PBEsol gives a hexagonal Ru5Rh(11-20) slab (No. 187) (6.7 Å film) a surface energy σ of 3.7 J/m2.
PBEsol gives the (10-10) surface of CrRhAs (P-62m) (5.5 Å film) (remark: not the ground state) a surface energy σ of 1.7 J/m2.
rev-vdW-DF2 gives a hafnium lead carbide MAX phase(11-20) slab (8.3 Å film) (remark: doubtful: it includes the strain energy of another functional's geometry) a surface energy σ of 2.0 J/m2.
MS-B86bl predicts that a tetragonal Hf5In(110) slab (No. 123) (4.4 Å film) (remark: doubtful: it includes the strain energy of another functional's geometry) has a surface energy σ of 1.5 J/m2.
PBEsol+D3 predicts that a monoclinic BaCF(010) slab (No. 12) (8.7 Å film) (remark: doubtful: it includes the strain energy of another functional's geometry) has a surface energy σ of 0.7 J/m2.
HSE06 gives an orthorhombic Cu2SiSe3(100) slab (No. 44) (11.7 Å film) (remark: doubtful: it includes the strain energy of another functional's geometry) a surface energy σ of 0.2 J/m2.
HSE06 gives the (010) surface of orthorhombic gallium (Ga) (No. 63) (8.0 Å film) (remark: doubtful: it includes the strain energy of another functional's geometry) a surface energy σ of 0.7 J/m2. When Ga (Cmce) is measured, the mean surface energy is 0.77 J/m² (293 K).
HSE06 predicts that the (10-11) surface of Ti4C (R-3m) (10.3 Å film) (remark: doubtful: it includes the strain energy of another functional's geometry) has a surface energy σ of 2.3 J/m2.